Simulation summary

Calculations on the reaction Ru(tmm)(CO)3 → Ru(tmm)(CO)2* + CO (Ru(tmm)(CO)3 = tricarbonyl(trimethylenemethane)ruthenium) at a full inhibitor layer of tris(dimethylamino)(methyl)silane (bound by SiMe(NMe2)3 + H* → SiC5H15N2* + C2H7N; 1.4 per nm²), less one molecule per cell, on amorphous SiO2 with 4.1 OH per nm² (1.45 nm² cell) with rev-vdW-DF2//r²SCAN+rVV10 (remark: not checked against measurements; an unconfirmed saddle; one patch of a glass that a learned potential made; the slab has a lower form) yield a transition-state energy (relative to the separated reactants) of 1.21 eV, an activation barrier (from the adsorbed state) of 1.91 eV and a shift of the transition-state energy by the inhibitor (inhibited less uninhibited surface, each at its best site) of 0.13 eV.

Calculations on the reaction Hf(NMe2)4 → Hf(NMe2)3* + NMe2* (Hf(NMe2)4 = tetrakis(dimethylamido)hafnium) at a full inhibitor layer of methanesulfonic acid (bound by MeSO3H → CH3SO3* + ½ H2; 5.7 per nm²), less one molecule per cell, on bare Ru(0001) surface (supercell area of 1.57 nm²) with rev-vdW-DF2//r²SCAN+rVV10 (remark: not checked against measurements; from a constrained structure, not a true saddle) yield a transition-state energy (relative to the separated reactants) of 3.82 eV, an activation barrier (from the adsorbed state) of 4.96 eV and a shift of the transition-state energy by the inhibitor (inhibited less uninhibited surface, each at its best site) of 6.38 eV.